Computed values

Crystal & Case & Method & Remark & Polarization estimated from nominal ionic charges [μC cm⁻²] \\
\hline
anatase TiO2 with 2 Y for Ti and 1 W for Ti in 16 formula units & lowest arrangement found, stress-free, space group P1, the ideal anatase cell's axes a ≤ b & r2SCAN+rVV10 & not checked against measurements; the cell is polar, so this may be a frozen ferroelectric's response; includes local shifts around the defects & 6.9 \\
perovskite SrZrO3 with 1 Y for Zr and 1 F for O in 8 formula units & lowest arrangement found, stress-free, space group P1, pseudocubic axes a ≤ b ≤ c & DFT (LDA) & not checked against measurements; the cell is polar, so this may be a frozen ferroelectric's response; includes local shifts around the defects & 1.4 \\
BaTiO3 perovskite, Ba site shared with 1 La and 1 K per 8 formula units & lowest-energy configuration found, zero stress, space group Cm, pseudocubic axes with a ≤ b ≤ c & DFT (LDA) & not checked against measurements; the cell is polar, so this may be a frozen ferroelectric's response; includes local shifts around the defects & 15.1 \\
perovskite CaTiO3 with 1 Zn for Ca in 8 formula units & stress-free, space group Pm, pseudocubic axes a ≤ b ≤ c & DFT (LDA) & not checked against measurements; the perovskite cell's tilts and polarity may come from its cation order; the cell is polar, so this may be a frozen ferroelectric's response; includes local shifts around the defects & 23.5 \\
perovskite SrZrO3 containing 1 Sr vacancy and 2 interstitial H per 8 formula units & most stable of the arrangements considered, mechanically free, symmetry Pm, pseudocubic a, b, c from shortest to longest & DFT (LDA) & not checked against measurements; the cell is polar, so this may be a frozen ferroelectric's response; includes local shifts around the defects & 7.9 \\
anatase TiO2 supercell of 16 formula units with 1 Lu and 1 Ta substituting for Ti & most stable configuration found, fully relaxed, Pm symmetry, ideal anatase axes, a ≤ b & r2SCAN+rVV10 & not checked against measurements; the cell is polar, so this may be a frozen ferroelectric's response; includes local shifts around the defects & 1.2 \\
rutile TiO2 supercell (16 formula units) with 1 In and 1 Sb substituting for Ti atoms & lowest in energy of the arrangements tried, relaxed to σij = 0, P1 space group, indexed on the ideal rutile cell with a ≤ b & r2SCAN+rVV10 & not checked against measurements; the rutile cell can't hold a distortion that may lower it; functionals disagree on whether it's polar; the cell is polar, so this may be a frozen ferroelectric's response; undoped rutile TiO2 comes out much too soft; includes local shifts around the defects & 7.4 \\
BaTiO3-based perovskite alloy with 4 Na on the Ba sublattice and 4 Nb on the Ti sublattice per 8 formula units & Cc structure, single quasi-random supercell, no applied stress, pseudo-cubic axes a, b, c from shortest to longest & DFT-PBEsol & not checked against measurements; the cell is polar, so this may be a frozen ferroelectric's response; includes local shifts around the defects & 23.3 \\
rutile TiO2 supercell (16 formula units) with 2 Ga and 1 W substituting for Ti atoms & lowest-energy configuration found, zero stress, Fmm2, ideal rutile axes a ≤ b & r2SCAN+rVV10 & not checked against measurements; the cell is polar, so this may be a frozen ferroelectric's response; undoped rutile TiO2 comes out much too soft; includes local shifts around the defects & 2.8 \\
SrZrO3-based perovskite alloy with 1 Zn on the Zr sublattice and 2 La on the Sr sublattice per 8 formula units & most favorable arrangement found, cell and ions relaxed, space group P1, referred to pseudo-cubic axes a ≤ b ≤ c & DFT-PBEsol & not checked against measurements; the cell is polar, so this may be a frozen ferroelectric's response; includes local shifts around the defects & 4.8 \\
rutile TiO2 supercell (16 formula units) with 1 Be and 1 W substituting for Ti atoms & lowest in energy of the arrangements tried, relaxed to σij = 0, P1 space group, indexed on the ideal rutile cell with a ≤ b & DFT-PBEsol & not checked against measurements; the rutile cell is partly reconstructed; the rutile cell can't hold a distortion that may lower it; the cell is polar, so this may be a frozen ferroelectric's response; undoped rutile TiO2 comes out much too soft; includes local shifts around the defects & 15.2 \\